When a (110) film of Zr4FeAg (about 9 Å thick, with Ta for the outermost Zr) is calculated with vdW-DF-cx, the electronic DOS in a window of about ±0.2 eV centered on the Fermi energy is 1.144 states/eV per atom. We ran LDA (VWN) on ScZr3Cu4 [P4/mmm] and found that its electronic DOS in a window of about ±0.2 eV centered on the Fermi energy is 1.170 states/eV per atom. We ran optPBE-vdW on the La3Pd2NiSn3(10-10) surface [P-62m] (6.6 Å film) and found that its electronic DOS in a window of about ±0.2 eV centered on the Fermi energy is 0.855 states/eV per atom. When the ScAu(110) surface [Pm-3m] (19.0 Å film) is calculated with HSE06, the electronic DOS in a window of about ±0.2 eV centered on the Fermi energy is 0.582 states/eV per atom. When the TaCo3(10-10) surface [P63/mmc] (8.8 Å film) is calculated with HSEsol, the electronic DOS in a window of about ±0.2 eV centered on the Fermi energy is 0.344 states/eV per atom, the degree of spin polarisation around EF is -26.05 % and the maximum spin magnetic moment on a single atom is 1.893 μ_B. When the (11-20) surface of PtB [P-3m1] (9.2 Å film) is calculated with r2SCAN+SOC, the electronic DOS in a window of about ±0.2 eV centered on the Fermi energy is 0.265 states/eV per atom. We ran r2SCAN on SrCu2As2 [P4/nmm] and found that its electronic DOS in a window of about ±0.2 eV centered on the Fermi energy is 0.341 states/eV per atom. We ran HSE06 on the (100) surface of Cu7GaSi2 [I4/mmm] (4.0 Å film) and found that its electronic DOS in a window of about ±0.2 eV centered on the Fermi energy is 0.248 states/eV per atom. When the PdNi2Sn4(110) surface [C2/m] (3.9 Å film) is calculated with PBEsol (remark: doubtful), the electronic DOS in a window of about ±0.2 eV centered on the Fermi energy is 0.733 states/eV per atom. When the TiPt(001) surface [Pnma] (8.2 Å film) is calculated with PBEsol, the electronic DOS in a window of about ±0.2 eV centered on the Fermi energy is 0.931 states/eV per atom. We ran PBEsol on the (001) surface of Ba5As2 [C2/c] (4.3 Å film) and found that its electronic DOS in a window of about ±0.2 eV centered on the Fermi energy is 1.217 states/eV per atom. When Co3PdNi [R3m] is calculated with r2SCAN, the electronic DOS in a window of about ±0.2 eV centered on the Fermi energy is 0.943 states/eV per atom, the degree of spin polarisation around EF is -69.64 % and the maximum spin magnetic moment on a single atom is 1.949 μ_B. We ran PBEsol on the BaCuZn2(11-20) surface [R-3m] (8.5 Å film) and found that its electronic DOS in a window of about ±0.2 eV centered on the Fermi energy is 0.735 states/eV per atom. We ran r2SCAN on the MoRhPt(110) surface [I4mm] (9.7 Å film) and found that its electronic DOS in a window of about ±0.2 eV centered on the Fermi energy is 1.055 states/eV per atom. When the (001) surface of Fe4Pt3Pd2 [C2/m] (7.7 Å film) is calculated with r2SCAN, the electronic DOS in a window of about ±0.2 eV centered on the Fermi energy is 0.596 states/eV per atom, the degree of spin polarisation around EF is -60.10 % and the maximum spin magnetic moment on a single atom is 3.479 μ_B. We ran r2SCAN-L on the TiAlV2C4(010) surface [C2/m] (7.4 Å film) and found that its electronic DOS in a window of about ±0.2 eV centered on the Fermi energy is 0.401 states/eV per atom.